Calculated properties

With r²SCAN, we obtain for Si: the Si(001) surface with 2 B, 1 P and 2 H added, and 2 Si removed, structure ce6961 an energy from the start of -3.72 eV.